[r2SCAN] Ta4CN in P-3m1: volume = 13.6 Å^3/atom
[Boltzmann equation in r2SCAN] Ca3Al2Si2Te2 in R-3m, rhombohedral, temperature: 300: mode-averaged phonon linewidth normalized by frequency at 300 K with the r2SCAN meta-GGA = 1.0 %, proportion of κ_L due to wave-like phonon tunnelling at 300 K (Boltzmann equation, r2SCAN) = 3.13 %
[r2SCAN+rVV10] Cs4OCl2 in Cmmm, orthorhombic: theoretical density = 3.34 g/cm³, ΔE vs. competing phases = 59 meV/atom, cohesive energy = 3.03 eV/atom
[vdW-DF-cx] rhombohedral Bi2Te3: magnetization M = 0.00 Bohr magnetons per atom